Computed values

| Crystal | Space group | Case | Method | Remark | Result |
|---|---|---|---|---|---|
| monoclinic gallium oxide | - | O-O pair (O_i–O_i), charge -1, spin 1/2, about Ci symmetry, nucleus: Ga with 5 O at 1.84 to 1.98 Å, 1.97 Å from the atom with the most spin, mean of 2 alike | r2SCAN on HSE06 geometries | this charge is never the stable one; the sign means little, as η is near 1 | C_Q(⁶⁹Ga) 22.1 MHz |
| GaN (gallium nitride) | - | P-H pair (P_N–H_i), charge 0, spin 1/2, about Cs symmetry, nucleus: Ga with 3 N at 1.92 to 1.94 Å, 1 H at 2.09 Å and 1 P at 2.24 Å, 2.09 Å from the atom with the most spin | HSE06 | this charge is never the stable one | C_Q(⁶⁹Ga) 18.0 MHz; η_EFG 0.22; spin-up minus spin-down electron count in the atom's Voronoi cell 0.039 electrons; integrated s spin density inside the atomic PAW sphere 0.008 electrons; p-projected spin magnetization within the atom's PAW sphere 0.015 electrons; N_d↑ − N_d↓ in the atom's PAW sphere 0.009 electrons |
| monoclinic InGaZnO4 (IGZO) | P2/m, No. 10 | S substitutional on O, Ga and Zn ordered in rows, charge +3, spin 1/2, on the O site with 3 In and 1 Zn at a mean 2.12 Å, about C1 symmetry, nucleus: Ga with 5 O at 1.86 to 2.15 Å, 4.13 Å from the atom with the most spin | PBEsol on HSE06 geometries | this charge is never the stable one | C_Q(⁶⁹Ga) 7.94 MHz; spin-up minus spin-down electron count in the atom's Voronoi cell 0.000 electrons |